Crystal  Symmetry  System  Theory  Result
AlFe2  I41/amd, no. 141  (001) surface plane, 5.6 Å film  DFT (PBEsol)  density of states within about 0.2 eV of the Fermi energy 0.777 states/eV per atom; DOS spin polarization near EF -31.93 %; largest single-site spin moment (m_max) 2.327 Bohr magnetons
Mo2PdV3  P4/mmm, no. 123  -  PET-OMat-S (machine-learned potential)  formation enthalpy -0.1 eV/atom